According to rev-vdW-DF2, GeBi3SbTe7 [P3m1] (+1.2% uniaxial strain along [11-20]) has a calculated smallest valence-to-conduction band gap at the same k-point of 0.282 eV.
According to PBEsol, SnGeSe2 [R-3m] (-0.5% biaxial strain in the (0001) plane) has an out-of-plane strain normal to (0001) of 0.501 %.